DFT results

Q: What does HSE06+D3(BJ) give for 3R-molybdenum diselenide in R3m, #160 (+1.5% uniaxial deformation along [11-20], cell otherwise fixed)?
A: The theoretical smallest valence-to-conduction band gap at the same k-point is 1.817 eV.
Measurements on unstrained MoSe2 (P63/mmc) find a smallest direct gap of 1.57 eV (300 K, A exciton transition energy, exciton binding not added).